Calculated properties

Crystal; Symmetry; System; Method; Remark; Result; experiment
Ta₃Mn₃Sb₂; Pmm2, #25; biaxially strained by +2.4% in the (010) plane; GGA-PBE; -; "density of electronic states g(E) within roughly 0.2 eV on either side of the Fermi level 0.686 states/eV per atom; spin polarisation near the Fermi level 28.58 %; maximum atom-resolved spin moment 2.502 Bohr magnetons; energy relative to the unstrained structure 17.60 meV/atom; average in-plane stress (tensile positive) 6.707 GPa"; -
NaBiTi₂O₆; P4mm, #99; -; GGA-PBE; doubtful: it relaxed to a cell whose proportions differ from the given one's by over 8%; effective mass of electrons 1.05 m_e; -
GaP; -; -; GW (G0W0 from PBE); -; computed band gap Eg 2.09 eV; band gap 2.24 eV (p-type)
KScHf₂O₆; Amm2, #38; -; MACE-MPA-0 (machine-learned potential); without LO-TO splitting; top zone-centre optical mode 782 cm⁻¹; -
brannerite CdV₂O₆; -; biaxially strained by +3% in the (010) plane; AM05; -; "mh* (harmonic average over directions) 1.275 m_e; energy relative to the unstrained structure 7.307 meV/atom; average in-plane stress (tensile positive) 2.822 GPa"; -
Ta2AlCN2; Pm; -; r²SCAN; -; density of electronic states g(E) within roughly 0.2 eV on either side of the Fermi level 0.328 states/eV per atom; -
RbBe₂BO₃F₂; R32, #155; -; AM05; doubtful; mh* (harmonic average over directions) 2.526 m_e; -
AuCuSn₂; P3̄m1, #164; biaxially strained by -1.6% in the (0001) plane; GGA-PBE; -; "density of electronic states g(E) within roughly 0.2 eV on either side of the Fermi level 0.338 states/eV per atom; Fermi velocity averaged over the Fermi surface 11.04 10⁵ m/s; energy relative to the unstrained structure 5.171 meV/atom; average in-plane stress (tensile positive) -2.344 GPa"; -
ordered Ga₀.₅Al₀.₅P; P3m1, #156; -; MACE-MPA-0 (machine-learned potential); -; incompressibility 87 GPa; -
Os4GeSi3; R3; +1.5% biaxial strain in the (11-20) plane; MACE-MPA-0 (machine-learned potential); -; atomic volume 14.3 Å³/atom; -
Ba2SrZr3O9; Pmm2; -; HSEsol; -; computed band gap Eg 4.70 eV; -
Cd2SnBr6; -; sheet; PBE+D3(BJ); -; E_vac − E_CBM 4.00 eV; -